Computed values

Ir(111), with a quarter layer of O in fcc hollows (2×2), surface Ir atom (bonded to O and 9 Ir, and to B of the adsorbate; 1.1 Å below the adsorbate-free surface's top heavy atom) beside intact adsorbed BH3, coverage 0.98 per nm²
functional: PBEsol ΔSCF on r²SCAN+rVV10 geometries
remark: its lab check passed, but had no case like this; at best metastable, as a reacted form is lower
EB(Ir 4f7/2) (EF = 0, calibrated to one experimental line): 60.86 eV
binding energy offset of the iridium 4f7/2 photoemission peak from the substrate's own peak: 0.05 eV